Simulation summary

crystal & symmetry & case & theory & remark & result \\
\hline
ZrO$_{2}$:Ga (6.25 cat%) in the monoclinic P21/c phase with compensating V_O on 1.56% of sites & - & Zr$_{30}$Ga$_{2}$O$_{63}$ SQS supercell, one configuration, matched to the polar phase's (111) plane at +1% biaxial strain, own lowest-energy orientation & r2SCAN+rVV10 & - & average Born effective charge of Ga 3.51 e; average Born effective charge of Zr 5.29 e; average Born effective charge of O -2.63 e \\
amorphous In-Ga-Zn-O (In:Ga:Zn = 1:2:1) & - & O atom (bonded to 3 In and 1 Zn; 2.97 Å from the defect) at interstitial H (charge +1; as a hydroxyl; nearest metals Zn at 2.4 Å, Ga at 2.4 Å, In at 2.4 Å, Ga at 2.8 Å and In at 2.8 Å) & r2SCAN meta-GGA & not checked against measurements; a learned potential made the glass; without the cell's charged background, about 0.2 eV higher per unit of positive charge; with the core hole its sign may differ & O 1s binding energy shift in the initial-state approximation, relative to the O mean in the pristine film 0.27 eV; O 1s binding energy shift in the initial-state approximation, relative to the same atom without the defect -0.01 eV \\
InGaZnO$_{4}$ in the amorphous phase & - & O atom (bonded to 1 In, 1 Ga and 1 Zn; 3.49 Å from the defect) at an O vacancy (charge +2; the missing O was bonded to 3 In; nearest metals In at 2.1 Å, In at 2.2 Å, In at 2.2 Å, Zn at 3.0 Å and In at 3.2 Å) & r2SCAN meta-GGA & not checked against measurements; a learned potential made the glass; without the cell's charged background, about 0.2 eV higher per unit of positive charge; with the core hole its sign may differ & O 1s binding energy shift in the initial-state approximation, relative to the O mean in the pristine film -0.59 eV; O 1s binding energy shift in the initial-state approximation, relative to the same atom without the defect -0.11 eV \\
the reaction SiH2OCH3* → SiHOCH3* + H* on Si-terminated NbSi2(10-12) & - & - & r2SCAN+rVV10//rev-vdW-DF2 & not checked against measurements; the surface itself rearranges & reaction energy relative to isolated adsorbed species, without coadsorbate interactions -0.27 eV \\
alpha-gallium(III) nitride & - & complex formed by a Fe-on-Ga substitution and a vacant N site ($\mathrm{Fe_{Ga}}$–$\mathrm{Vac_{N}}$), charge +2, spin 2, about Cs symmetry, nucleus: Ga with 4 N at 1.94 to 1.96 Å, 3.09 Å from the atom with the most spin, mean of 2 alike & DD-PBE0 on HSE06 geometries & the isotropic part lacks core polarization & gallium-69 contact hyperfine constant 8.46 MHz; Ga-69 dipolar hyperfine constant A$_{dip}$ (A∥ = A$_{iso}$ + 2A_dip) 1.18 MHz \\
gas-phase reaction S(NEtMe)2 → S(NHMe)(NEtMe) + C2H4 & - & - & transition-state theory on ωB97M-V//PBE0-D3(BJ) & not checked against measurements & decadic logarithm of k∞ in s⁻¹ at a temperature of 200 °C -18.7; decadic logarithm of k∞ in s⁻¹ at a temperature of 300 °C -13.1; decadic logarithm of k∞ in s⁻¹ at a temperature of 400 °C -9.1 \\
Ga$_{2}$O$_{3}$ in the amorphous phase & - & O atom (bonded to 3 Ga; 3.07 Å from the defect) at interstitial H (charge +1; as a hydroxyl; nearest metals Ga at 2.5 Å, Ga at 2.6 Å, Ga at 2.6 Å, Ga at 3.2 Å and Ga at 3.3 Å) & HSE06 on r2SCAN geometries & such values missed their lab check; a learned potential made the glass & ¹⁷O quadrupolar coupling constant C_Q 5.34 MHz \\
Ba5Ga5Sn & P-6m2 & r2SCAN structure & HSE06 + Boltzmann transport with a constant mean free path & not checked against measurements & relative resistivity change in a transverse magnetic field (orbital effect, averaged over three axes, B times mean free path of 100 T nm) 1.6 %; relative resistivity change in a transverse magnetic field (orbital effect, averaged over three axes, B times mean free path of 1000 T nm) 43 %; longitudinal orbital magnetoresistance Δρ/ρ at Bℓ = 100 T nm, averaged over three axes 0.59 %; longitudinal orbital magnetoresistance Δρ/ρ at Bℓ = 1000 T nm, averaged over three axes 9.8 % \\
pristine Ru(0001) against a methylated amorphous SiO$_{2}$ model of SiOCH bearing 2.8 Si-CH$_{3}$ and 1.4 OH groups per nm² & - & initial uptake of tricarbonyl(trimethylenemethane)ruthenium after the inhibitor bis(dimethylamino)dimethylsilane (100 Pa; a full layer wherever it stays), partial pressure of the precursor: 10 Pa & transition-state theory on optB88-vdW//r2SCAN+rVV10 (no better than guessing on published processes) & r2SCAN+rVV10 missed its lab check on sticking probabilities; first steps on ideal surfaces, not a film's selectivity; one patch of a glass that a learned potential made; the limits are for a further step that takes 1 s or no time; the slab may have a lower form; this approach missed its lab check on selectivity; uptake on Ru(0001) may be too high; uptake on SiOCH may be too high & lower limit of log10 r$_{uptake}$(Ru(0001)) − log10 r$_{uptake}$(SiOCH) at 150 °C 5.3; lower limit of log10 r$_{uptake}$(Ru(0001)) − log10 r$_{uptake}$(SiOCH) at 250 °C 4.2; lower limit of log10 r$_{uptake}$(Ru(0001)) − log10 r$_{uptake}$(SiOCH) at 350 °C 3.4; upper bound on log10 of the uptake-rate ratio, Ru(0001) to SiOCH, at 150 °C 7.6; upper bound on log10 of the uptake-rate ratio, Ru(0001) to SiOCH, at 250 °C 6.0; upper bound on log10 of the uptake-rate ratio, Ru(0001) to SiOCH, at 350 °C 5.0 \\
Ti at the Mo(110)/TaN(0001) coincidence interface with Ta-terminated WC-type TaN & - & area per solute 1.05 nm², supercell with 15:14 surface cells, rotation angle 0.4°, in-plane strains in TaN of 1.4% and -0.7% & RPBE & not checked against measurements; an idealized interface, with no sites tried inside the TaN & min E$_{seg}$ vs. substitutional solute in bulk Mo (E$_{seg}$ < 0: segregation favored) 0.12 eV \\
one W atom on a free-standing pristine WS$_{2}$ monolayer with the trigonal prismatic 1H structure & - & - & r2SCAN+rVV10 & not checked against measurements; a trap on the path costs more to leave; assumes that the spin changes freely & through-plane migration barrier across the sheet from the landing site 2.28 eV \\
gaseous ZnEt(NHMe) & - & name: ethyl(methylamido)zinc & ωB97M-V//ωB97X-D3(BJ) & not checked against measurements; the ion is at best metastable & AEA -0.40 eV; E(neutral) − E(anion) at the anion's equilibrium geometry 0.37 eV \\